Simulation summary

formula; symmetry; theory; K_0 [GPa]
NbSi4C5; R3m; PET-OMat-S (machine-learned potential); 197